Calculated properties

crystal & case & functional & remark & adiabatic ionization energy [eV] \\
\hline
gaseous SbCl2(OtBu) & name: (tert-butoxo)dichloroantimony & r²SCAN-D4//ωB97X-D3(BJ) & not checked against measurements; the ion is at best metastable & 9.06 \\
gaseous BCl2(NC4H8) & name: dichloro(pyrrolidino)borane & PBE0-D3(BJ)//ωB97X-D3(BJ) & not checked against measurements & 8.66 \\
gaseous SbCl2(NiPr2) & name: dichloro(diisopropylamido)antimony & r²SCAN-D4//ωB97X-D3(BJ) & not checked against measurements; the ion is at best metastable & 7.50 \\
gaseous Te(NHMe)(NEtMe) & name: (ethylmethylamido)(methylamido)tellurium & B2GP-PLYP-D3(BJ)//ωB97X-D3(BJ) & not checked against measurements; the ion is at best metastable & 7.00 \\